Relaxed structures from a DFT study of Pb on Ge's site at the perfect screw dislocation in Ge (Fd-3m)

They can include metastable forms and reference structures, such as a clean host or a free molecule. Learned potentials proposed many of the starting structures, and made any amorphous part.

The defect in the dipole's cell (Ge575Pb), relaxed in r2SCAN:
576
Lattice="21.2816 -19.7002 2.0054 20.7081 19.7002 -2.014 0 0 16.0607" pbc="T T T"
Ge 30.172 10.253 -0.999
Ge 27.836 9.484 -0.77
Ge 13.869 6.901 -0.662
Ge 13.873 9.359 -0.73
Ge 25.522 6.196 -0.556
Ge 16.189 10.206 -0.586
Ge 23.175 10.288 -0.564
Ge 16.187 12.667 -0.554
Ge 25.486 13.593 -0.605
Ge 18.554 6.138 -0.489
Ge 20.868 6.984 -0.476
Ge 20.857 9.444 -0.523
Ge 23.166 12.749 -0.514
Ge 18.502 13.509 -0.474
Ge 18.587 3.68 -0.342
Ge 18.478 15.968 -0.338
Ge 20.784 16.824 -0.314
Ge 20.722 19.279 -0.058
Ge 14.19 -0.476 0.048
Ge 16.447 0.378 -0.034
Ge 40.817 0.405 0
Ge 5.84 0.471 0.084
Ge 25.751 -3.662 0.41
Ge 14.115 -2.939 0.373
Ge 29.948 0.652 0.429
Ge 5.716 2.919 0.373
Ge 36.098 3.656 0.406
Ge 33.793 2.803 0.547
Ge 28.07 -2.811 0.554
Ge 8.049 3.668 0.628
Ge 11.826 -6.296 0.749
Ge 11.836 -3.876 0.669
Ge 8.047 6.147 0.731
Ge 30.46 -6.981 0.868
Ge 31.348 6.978 0.888
Ge 10.362 9.414 1.008
Ge 31.358 9.438 0.958
Ge 9.472 -6.986 1.087
Ge 10.362 6.947 1.09
Ge 32.784 -6.197 1.233
Ge 28.987 6.314 1.238
Ge 12.701 10.178 1.237
Ge 32.785 -3.725 1.338
Ge 28.97 3.902 1.334
Ge 26.675 10.295 1.29
Ge 26.673 12.762 1.349
Ge 7.065 -2.775 1.439
Ge 12.755 2.796 1.403
Ge 15.053 6.103 1.395
Ge 17.364 9.4 1.439
Ge 24.349 9.475 1.426
Ge 15.016 13.481 1.444
Ge 15.073 3.642 1.548
Ge 22.041 6.169 1.539
Ge 17.372 6.941 1.491
Ge 24.355 7.015 1.461
Ge 19.68 10.244 1.484
Ge 19.67 12.703 1.527
Ge 21.983 13.547 1.518
Ge 4.75 -3.64 1.563
Ge 35.111 -2.937 1.581
Ge 26.7 2.927 1.603
Ge 10.756 -0.568 1.673
Ge 19.759 2.857 1.702
Ge 22.065 3.709 1.68
Ge 21.952 16.005 1.662
Ge 35.029 -0.486 1.9
Ge 26.592 0.46 1.935
Ge 17.538 -0.455 2.035
Ge 24.344 -0.399 2.009
Ge 2.295 0.44 1.986
Ge 12.972 0.368 1.963
Ge 19.838 0.403 1.981
Ge 37.334 0.378 1.997
Ge 6.977 -0.341 2.114
Ge 20.043 -16.839 2.274
Ge 22.348 -15.983 2.297
Ge 22.233 -3.699 2.304
Ge 17.595 -2.912 2.277
Ge 24.537 -2.844 2.347
Ge 22.322 -13.525 2.433
Ge 19.955 -6.998 2.439
Ge 22.268 -6.156 2.449
Ge 15.287 -3.756 2.383
Ge 37.266 2.829 2.36
Ge 4.546 3.741 2.386
Ge 17.668 -12.752 2.478
Ge 24.637 -12.685 2.509
Ge 17.654 -10.294 2.53
Ge 24.634 -10.225 2.543
Ge 19.97 -9.456 2.484
Ge 15.301 -6.212 2.524
Ge 15.351 -13.585 2.574
Ge 26.955 -6.922 2.617
Ge 10.626 -2.893 2.615
Ge 12.986 -9.494 2.739
Ge 26.951 -9.381 2.683
Ge 12.989 -7.045 2.743
Ge 29.305 -3.65 2.688
Ge 32.552 3.66 2.678
Ge 29.293 -6.126 2.809
Ge 9.202 3.005 2.762
Ge 32.545 6.125 2.815
Ge 9.106 0.596 3.046
Ge 30.054 0.639 3.008
Ge 30.173 10.272 3.024
Ge 33.99 -7.072 3.235
Ge 8.299 -6.128 3.166
Ge 30.193 3.048 3.25
Ge 11.552 6.109 3.168
Ge 8.316 -3.654 3.284
Ge 31.616 -2.888 3.345
Ge 11.554 3.639 3.314
Ge 27.831 7.047 3.304
Ge 13.871 9.385 3.295
Ge 27.837 9.5 3.285
Ge 13.877 6.922 3.362
Ge 16.193 10.211 3.43
Ge 23.171 10.28 3.449
Ge 25.483 13.581 3.398
Ge 18.547 6.13 3.524
Ge 25.516 6.209 3.47
Ge 20.862 6.977 3.535
Ge 20.854 9.436 3.49
Ge 16.186 12.67 3.461
Ge 23.165 12.74 3.498
Ge 18.5 13.515 3.543
Ge 36.284 -3.759 3.586
Ge 3.547 -2.836 3.631
Ge 16.264 2.815 3.616
Ge 25.529 3.751 3.6
Ge 38.593 -2.911 3.693
Ge 23.227 2.896 3.714
Ge 18.575 3.67 3.67
Ge 18.476 15.975 3.68
Ge 20.781 16.827 3.706
Ge 38.557 -0.453 3.943
Ge 27.934 -0.337 3.886
Ge 3.385 -0.392 3.982
Ge 20.986 -0.422 4.026
Ge 16.308 0.369 3.988
Ge 23.261 0.442 4
Ge 33.97 0.379 4.012
Ge 40.852 0.404 3.994
Ge 20.711 19.281 3.987
Ge 13.989 -0.491 4.099
Ge 5.642 0.459 4.064
Ge 23.524 -16.807 4.276
Ge 18.87 -16.024 4.321
Ge 18.761 -3.732 4.303
Ge 21.065 -2.877 4.279
Ge 31.751 -0.562 4.296
Ge 18.789 -6.189 4.441
Ge 25.738 -3.64 4.421
Ge 14.113 -2.939 4.388
Ge 5.715 2.922 4.389
Ge 36.073 3.648 4.432
Ge 18.837 -13.564 4.463
Ge 25.809 -13.502 4.519
Ge 21.153 -12.718 4.452
Ge 21.143 -10.258 4.494
Ge 23.461 -9.416 4.535
Ge 16.475 -7.028 4.52
Ge 23.453 -6.954 4.482
Ge 28.054 -2.777 4.538
Ge 14.169 -12.78 4.63
Ge 16.481 -9.486 4.554
Ge 25.772 -6.108 4.578
Ge 11.78 -3.687 4.645
Ge 33.753 2.806 4.581
Ge 28.13 -12.688 4.693
Ge 14.165 -10.326 4.697
Ge 28.131 -10.23 4.706
Ge 7.994 3.858 4.683
Ge 11.781 -6.166 4.751
Ge 8.003 6.278 4.761
Ge 30.468 -6.987 4.885
Ge 31.353 6.962 4.893
Ge 30.46 -9.448 4.96
Ge 10.367 9.425 5.021
Ge 31.354 9.427 4.968
Ge 9.466 -6.963 5.114
Ge 10.358 6.964 5.096
Ge 32.823 -6.297 5.217
Ge 32.831 -3.874 5.289
Ge 29.031 6.179 5.257
Ge 12.698 10.201 5.272
Ge 26.653 10.328 5.31
Ge 7.076 -2.816 5.42
Ge 29.028 3.708 5.366
Ge 15.054 6.083 5.409
Ge 24.341 9.477 5.445
Ge 26.655 12.781 5.373
Ge 12.766 2.757 5.451
Ge 17.371 6.935 5.508
Ge 24.343 7.018 5.482
Ge 17.365 9.397 5.454
Ge 19.683 10.242 5.498
Ge 19.675 12.702 5.539
Ge 15.018 13.482 5.463
Ge 21.991 13.55 5.531
Ge 4.757 -3.66 5.564
Ge 35.111 -2.938 5.594
Ge 26.701 2.93 5.612
Ge 15.083 3.617 5.569
Ge 22.03 6.174 5.556
Ge 9.075 0.549 5.687
Ge 19.749 2.859 5.716
Ge 22.054 3.716 5.695
Ge 21.963 16.01 5.673
Ge 35.185 -0.474 5.924
Ge 26.797 0.479 5.901
Ge 17.528 -0.458 6.004
Ge 6.86 -0.388 5.978
Ge 24.488 -0.388 6.007
Ge 19.808 0.403 5.976
Ge 37.447 0.376 6.004
Ge 12.855 0.323 6.128
Ge 2.3 0.437 6.055
Ge 20.053 -16.843 6.286
Ge 22.358 -15.992 6.308
Ge 22.242 -3.69 6.322
Ge 17.585 -2.912 6.285
Ge 22.33 -13.533 6.447
Ge 15.281 -3.761 6.403
Ge 24.552 -2.835 6.372
Ge 37.281 2.82 6.363
Ge 4.545 3.74 6.4
Ge 17.66 -12.754 6.497
Ge 24.644 -12.691 6.524
Ge 17.652 -10.294 6.547
Ge 19.969 -9.453 6.503
Ge 19.959 -6.995 6.459
Ge 15.3 -6.218 6.532
Ge 22.275 -6.15 6.466
Ge 15.341 -13.591 6.6
Ge 24.634 -10.232 6.557
Ge 26.95 -6.952 6.624
Ge 9.204 2.873 6.628
Ge 12.978 -9.493 6.724
Ge 26.96 -9.418 6.69
Ge 12.978 -7.034 6.708
Ge 29.268 -3.664 6.67
Ge 32.506 3.642 6.716
Ge 29.274 -6.135 6.815
Ge 10.628 -3.021 6.779
Ge 32.522 6.117 6.836
Ge 31.719 -0.614 6.937
Ge 30.17 10.258 7.034
Ge 10.726 -0.612 7.063
Ge 8.277 -6.122 7.193
Ge 31.622 -3.027 7.212
Ge 11.531 6.105 7.174
Ge 33.982 -7.044 7.283
Ge 8.277 -3.654 7.333
Ge 11.514 3.633 7.297
Ge 27.827 7.045 7.265
Ge 13.877 9.352 7.296
Ge 27.833 9.493 7.267
Ge 30.188 2.897 7.375
Ge 13.871 6.896 7.366
Ge 16.19 10.205 7.444
Ge 25.486 13.596 7.429
Ge 18.554 6.138 7.544
Ge 25.518 6.201 7.477
Ge 20.857 9.444 7.51
Ge 23.173 10.29 7.469
Ge 16.189 12.666 7.476
Ge 23.166 12.751 7.519
Ge 36.285 -3.761 7.595
Ge 3.569 -2.84 7.637
Ge 16.282 2.823 7.645
Ge 25.53 3.743 7.618
Ge 20.867 6.985 7.557
Ge 18.503 13.507 7.556
Ge 38.589 -2.912 7.715
Ge 23.224 2.895 7.72
Ge 18.585 3.681 7.691
Ge 18.479 15.966 7.692
Ge 20.785 16.822 7.716
Ge 33.85 0.323 7.878
Ge 38.548 -0.458 7.992
Ge 3.529 -0.392 8.006
Ge 20.972 -0.422 8.014
Ge 27.83 -0.388 8.016
Ge 16.445 0.378 8.001
Ge 23.27 0.437 7.964
Ge 40.827 0.405 8.026
Ge 20.728 19.278 7.969
Ge 14.188 -0.476 8.081
Ge 5.845 0.471 8.114
Ge 23.52 -16.805 8.302
Ge 18.877 -16.021 8.329
Ge 18.754 -3.728 8.315
Ge 21.059 -2.876 8.291
Ge 30.041 0.565 8.267
Ge 25.746 -3.665 8.437
Ge 14.115 -2.939 8.405
Ge 5.718 2.919 8.403
Ge 36.073 3.623 8.432
Ge 18.842 -13.564 8.475
Ge 25.812 -13.502 8.544
Ge 21.155 -12.72 8.462
Ge 21.144 -10.262 8.507
Ge 23.46 -9.421 8.549
Ge 16.465 -7.03 8.536
Ge 23.45 -6.962 8.497
Ge 18.78 -6.187 8.454
Ge 14.148 -12.774 8.649
Ge 16.473 -9.49 8.571
Ge 25.77 -6.128 8.589
Ge 28.062 -2.817 8.575
Ge 33.757 2.757 8.558
Ge 14.145 -10.306 8.709
Ge 11.836 -3.875 8.7
Ge 8.05 3.668 8.658
Ge 28.125 -12.667 8.76
Ge 28.127 -10.214 8.752
Ge 11.826 -6.294 8.78
Ge 8.048 6.147 8.76
Ge 30.464 -6.978 8.892
Ge 31.349 6.974 8.915
Ge 30.464 -9.444 8.975
Ge 10.361 9.414 9.035
Ge 31.357 9.435 8.987
Ge 9.471 -6.983 9.119
Ge 10.362 6.948 9.118
Ge 32.786 -6.192 9.238
Ge 32.792 -3.721 9.323
Ge 28.986 3.866 9.335
Ge 28.994 6.286 9.253
Ge 12.702 10.176 9.256
Ge 26.674 10.297 9.325
Ge 12.754 2.797 9.434
Ge 15.052 6.105 9.427
Ge 26.673 12.764 9.383
Ge 7.065 -2.774 9.471
Ge 17.371 6.942 9.523
Ge 24.355 7.016 9.495
Ge 17.362 9.401 9.47
Ge 24.348 9.476 9.459
Ge 19.678 10.245 9.516
Ge 15.013 13.482 9.471
Ge 4.75 -3.637 9.596
Ge 35.115 -2.941 9.607
Ge 26.708 2.922 9.624
Ge 15.072 3.643 9.581
Ge 22.04 6.17 9.572
Ge 19.668 12.703 9.559
Ge 21.981 13.548 9.551
Ge 10.755 -0.568 9.705
Ge 19.76 2.857 9.735
Ge 22.065 3.71 9.713
Ge 21.95 16.005 9.694
Ge 35.02 -0.489 9.889
Ge 26.632 0.455 9.946
Ge 24.373 -0.398 10.028
Ge 2.3 0.439 10.015
Ge 12.971 0.369 9.995
Ge 19.838 0.403 10.017
Ge 37.331 0.374 10.001
Ge 17.538 -0.455 10.069
Ge 6.977 -0.34 10.146
Ge 20.044 -16.841 10.304
Ge 22.349 -15.984 10.327
Ge 22.235 -3.7 10.334
Ge 17.594 -2.912 10.309
Ge 15.287 -3.756 10.415
Ge 24.541 -2.846 10.377
Ge 37.259 2.821 10.386
Ge 4.547 3.739 10.416
Ge 22.321 -13.527 10.463
Ge 17.656 -12.767 10.508
Ge 24.636 -12.687 10.539
Ge 19.965 -9.462 10.514
Ge 19.953 -7.002 10.469
Ge 22.268 -6.158 10.478
Ge 15.335 -13.608 10.602
Ge 17.647 -10.305 10.56
Ge 24.633 -10.227 10.573
Ge 26.953 -6.928 10.645
Ge 15.301 -6.213 10.555
Ge 10.625 -2.892 10.646
Ge 26.95 -9.385 10.712
Ge 29.304 -3.665 10.705
Ge 32.548 3.643 10.697
Ge 12.985 -9.497 10.77
Ge 12.988 -7.046 10.774
Ge 29.291 -6.137 10.835
Ge 9.202 3.006 10.793
Ge 32.544 6.112 10.841
Ge 30.082 0.606 10.871
Ge 9.105 0.596 11.079
Ge 30.174 10.267 11.054
Ge 33.99 -7.076 11.245
Ge 8.298 -6.128 11.198
Ge 30.2 3.003 11.25
Ge 11.55 6.112 11.198
Ge 8.315 -3.653 11.316
Ge 31.629 -2.94 11.333
Ge 11.554 3.642 11.345
Ge 27.843 7.024 11.326
Ge 13.866 9.394 11.324
Ge 27.843 9.484 11.31
Ge 13.874 6.929 11.392
Ge 25.482 13.581 11.43
Ge 25.522 6.202 11.498
Ge 20.853 9.437 11.521
Ge 16.19 10.214 11.461
Ge 23.17 10.28 11.481
Ge 16.18 12.673 11.492
Ge 23.164 12.74 11.529
Ge 36.279 -3.757 11.619
Ge 16.264 2.816 11.648
Ge 25.54 3.744 11.626
Ge 18.546 6.131 11.556
Ge 20.862 6.977 11.567
Ge 18.495 13.517 11.574
Ge 38.59 -2.913 11.721
Ge 3.545 -2.835 11.664
Ge 23.236 2.893 11.742
Ge 18.575 3.671 11.701
Ge 18.47 15.977 11.712
Ge 20.777 16.827 11.737
Ge 27.984 -0.349 11.889
Ge 38.553 -0.455 11.957
Ge 3.382 -0.392 12.015
Ge 16.308 0.37 12.02
Ge 23.286 0.438 12.024
Ge 34 0.378 12.012
Ge 40.85 0.401 12.014
Ge 20.699 19.281 12.017
Ge 31.785 -0.59 12.091
Ge 13.989 -0.491 12.13
Ge 21.004 -0.422 12.054
Ge 5.64 0.459 12.097
Ge 23.525 -16.809 12.305
Ge 18.864 -16.028 12.348
Ge 18.764 -3.733 12.334
Ge 21.07 -2.878 12.309
Ge 25.747 -3.645 12.45
Ge 14.113 -2.939 12.419
Ge 5.714 2.921 12.42
Ge 18.833 -13.568 12.493
Ge 25.808 -13.505 12.549
Ge 21.149 -12.722 12.482
Ge 21.14 -10.261 12.524
Ge 16.475 -7.031 12.549
Ge 23.451 -6.957 12.511
Ge 18.79 -6.191 12.471
Ge 36.067 3.642 12.463
Ge 16.479 -9.49 12.584
Ge 23.459 -9.42 12.565
Ge 25.771 -6.115 12.606
Ge 28.07 -2.79 12.564
Ge 33.745 2.798 12.609
Ge 14.165 -12.788 12.66
Ge 28.129 -12.692 12.723
Ge 14.164 -10.333 12.726
Ge 28.128 -10.235 12.736
Ge 11.78 -3.689 12.675
Ge 7.993 3.858 12.715
Ge 11.781 -6.168 12.781
Ge 8.002 6.277 12.792
Ge 30.465 -6.992 12.914
Ge 31.357 6.95 12.921
Ge 30.458 -9.453 12.989
Ge 31.356 9.418 12.997
Ge 9.466 -6.967 13.145
Ge 10.357 6.966 13.127
Ge 10.364 9.426 13.053
Ge 32.829 -6.32 13.23
Ge 32.836 -3.905 13.305
Ge 29.041 6.151 13.28
Ge 12.694 10.208 13.306
Ge 26.657 10.319 13.335
Ge 29.042 3.672 13.39
Ge 15.051 6.088 13.439
Ge 26.656 12.774 13.4
Ge 7.075 -2.816 13.452
Ge 12.765 2.758 13.481
Ge 17.37 6.936 13.538
Ge 24.348 7.013 13.51
Ge 17.363 9.399 13.484
Ge 24.343 9.473 13.474
Ge 19.681 10.243 13.528
Ge 15.014 13.484 13.496
Ge 4.755 -3.659 13.596
Ge 35.104 -2.933 13.63
Ge 26.709 2.921 13.64
Ge 15.081 3.621 13.6
Ge 22.034 6.172 13.585
Ge 19.672 12.704 13.569
Ge 21.989 13.551 13.562
Ge 9.074 0.55 13.719
Ge 19.754 2.858 13.744
Ge 22.059 3.714 13.723
Ge 21.961 16.011 13.704
Ge 26.838 0.473 13.919
Ge 17.535 -0.458 14.031
Ge 35.196 -0.462 13.959
Ge 6.858 -0.388 14.01
Ge 24.517 -0.391 14.033
Ge 19.817 0.402 14.001
Ge 37.458 0.378 14.021
Ge 2.291 0.437 14.086
Ge 12.854 0.324 14.158
Ge 20.05 -16.846 14.313
Ge 22.354 -15.997 14.336
Ge 17.587 -2.912 14.314
Ge 15.283 -3.762 14.432
Ge 22.249 -3.689 14.352
Ge 24.563 -2.838 14.402
Ge 37.283 2.823 14.393
Ge 4.542 3.738 14.43
Ge 22.325 -13.538 14.476
Ge 17.658 -12.756 14.527
Ge 19.969 -9.454 14.533
Ge 19.96 -6.995 14.489
Ge 22.277 -6.15 14.496
Ge 15.339 -13.596 14.631
Ge 24.639 -12.699 14.554
Ge 17.651 -10.296 14.577
Ge 24.626 -10.243 14.587
Ge 15.3 -6.219 14.561
Ge 26.949 -9.436 14.721
Ge 12.978 -7.037 14.737
Ge 26.933 -6.976 14.654
Ge 29.244 -3.713 14.71
Ge 9.203 2.873 14.66
Ge 12.978 -9.497 14.753
Ge 29.251 -6.172 14.848
Ge 10.627 -3.022 14.809
Ge 32.503 3.632 14.764
Pb 31.652 -0.586 14.894
Ge 32.522 6.111 14.87
Ge 10.726 -0.613 15.093
Ge 8.278 -6.125 15.222
Ge 11.53 6.107 15.205
Ge 33.975 -7.035 15.32
Ge 31.607 -3.198 15.256
Ge 11.513 3.634 15.327
Ge 27.833 7.034 15.288
Ge 8.277 -3.657 15.363
Ge 30.171 2.924 15.454
Ge 36.279 -3.759 15.628
Ge 25.536 3.738 15.646
Ge 38.583 -2.908 15.748
Ge 3.566 -2.839 15.668
Ge 16.282 2.824 15.673
Ge 23.228 2.892 15.748
Ge 38.534 -0.454 16.028
Ge 3.523 -0.392 16.037
Ge 20.979 -0.422 16.039
Ge 23.28 0.434 15.986
Ge 33.953 0.39 15.959
Ge 27.805 -0.377 16.082
Ge 23.516 -16.806 16.332
Ge 18.756 -3.727 16.344
Ge 21.063 -2.876 16.319
Ge 18.878 -16.019 16.358
Ge 18.843 -13.562 16.504
Ge 21.156 -12.719 16.492
Ge 21.144 -10.261 16.538
Ge 23.451 -6.961 16.529
Ge 18.782 -6.186 16.484
Ge 25.81 -13.504 16.574
Ge 16.474 -9.489 16.601
Ge 23.461 -9.421 16.579
Ge 16.466 -7.03 16.566
Ge 25.77 -6.127 16.62
Ge 14.148 -12.775 16.681
Ge 14.145 -10.306 16.74
Ge 28.123 -12.67 16.791
Ge 28.124 -10.217 16.784
Ge 30.462 -9.447 17.01
